Calculated properties

sodium aluminum sulfide (NaAlS2) in P-3m1 by HSE → atomic volume 18 Å³/atom
I2Br in C2, +0.5% uniaxial strain along [100] by r2SCAN+D3(BJ) → atomic volume 41 Å³/atom
intermetallic WPd2Pt in I4/mmm, +4.5% biaxial strain in the (001) plane by EAM (force field) → atomic volume 16 Å³/atom
Kr in Fm-3m, at 2 GPa by DFT-LDA → atomic volume 32 Å³/atom
strontium molybdenum sulfide (SrMoS3) in Pm-3m, at 3 GPa by HSE03 → atomic volume 21 Å³/atom
intermetallic YRu2Cd3 in P6/mmm, at 15 GPa by SG4 → atomic volume 18 Å³/atom
intermetallic Hf4Ru5Li in P4/mmm by GGA-PBEsol → atomic volume 16 Å³/atom
lanthanum ruthenium germanide (La3Ru2Ge3) in C2/m by PET-OMat-S (machine-learned potential) → atomic volume 24 Å³/atom
Al6N3As2Bi in Cm by r²SCAN → atomic volume 17 Å³/atom
In6AlP5Sb2 in R3m, +2.4% biaxial strain in the (0001) plane by MS-B86bl → atomic volume 29 Å³/atom
InAlPAs in I41md by GGA-PBEsol → atomic volume 20 Å³/atom
ordered GaSe0.75S0.25 in Cm, Cm order with 44% unlike pairs by r2SCAN+D3(BJ) → atomic volume 24 Å³/atom
intermetallic Sc3Pd2GaSn3 in P-6 by r2SCAN+SOC → atomic volume 20 Å³/atom
magnesium tantalum oxide (Mg2Ta2O7) in Fd-3m by HSE → atomic volume 12 Å³/atom
intermetallic RhGa2Al6 in P-62m by r2SCAN+rVV10 → atomic volume 16 Å³/atom
LiF2H in R-3m by GGA-PBEsol → atomic volume 8 Å³/atom